DFT results

Calculations on Si-site Sb near the boundary between SiO2 and polar-face 4H-SiC (1.3 Å into the 4H-SiC from interface 2, the C face, (000-1), of 4H-SiC against SiO2, at a site bonded to 4 C, Fermi level at the VBM of 4H-SiC, against rhombohedral Sb and Si) with HSE (remark: one site in one model; includes a wider rearrangement of the stack; not converged with the cell's size; not checked against measurements) yield a defect formation energy in charge state -1 of 6.55 eV.
Calculations on one added water molecule (whole or as two hydroxyls) in amorphous Ga2O3 (at a site beside a void where it rests at charge 0 as two hydroxyls, with O bonded to Ga at 1.89 Å, Ga at 2.10 Å, and O bonded to Ga at 1.87 Å, Ga at 1.90 Å, Fermi level at the conduction band minimum, against water vapour) with HSE06 (relaxed in HSE06) (remark: a learned potential made the glass; not checked against measurements, and a related check on crystals missed; without dispersion; one site in one model; includes a lasting rearrangement of the glass) yield a formation energy in charge state 0 of -0.75 eV.
Calculations on the oxygen interstitial (O_i) in the vicinity of the bixbyite In2O3(001)–amorphous Al2O3 interface (2.7 Å into the amorphous Al2O3 from interface 2, bonded to 1 Al + 1 In + 1 O at charge +2, bonded to 2 Al + 2 In at charge -2, Fermi level at the VBM of bixbyite In2O3, against O2 molecules) with r²SCAN (remark: one site in one model; not converged with the cell's size; its depth differs with its charge; not checked against measurements) yield a defect formation energy in charge state +2 of -0.33 eV.
With RPBE//rev-vdW-DF2, we obtain for C adatom on the Mo(110) surface with an initial F areal density of 10.7 nm⁻² (cell cross-section 1.12 nm^2) (remark: the same calculation in rev-vdW-DF2 missed its lab check on clean surfaces; the layer has a lower arrangement that the search missed) a formation energy referenced to gas-phase CH4 and H2 of 1.43 eV and an E_ads − E_ads(clean surface), positive if weaker of 0.15 eV.